When Ba3Sc2PuO9 (space group P-3m1) is calculated with r²SCAN+U, the size of the spin moment per plutonium atom with spin-orbit interaction included is 1.96 μ_B and the total spin magnetic moment with spin-orbit coupling is 1.94 μB per formula unit.
We ran r2SCAN meta-GGA on Hf₂MnRu (space group P4/mmm, no. 123) and found that its size of the spin moment per hafnium atom with spin-orbit interaction included is 0.30 μ_B, its size of the spin moment per manganese atom with spin-orbit interaction included is 2.98 μ_B and its total spin magnetic moment with spin-orbit coupling is 1.83 μB per formula unit.